## orthorhombic TlVO3 (010) surface in Pbcm, no. 57, 21.9 Å film
r²SCAN results
surface energy: 0.25 J/m²

## tetragonal MgHg2 (100) surface in I4/mmm, no. 139, 5.9 Å film
GGA-PBE results
remark: doubtful
density of states within about 0.2 eV of the Fermi level: 0.554 states/eV per atom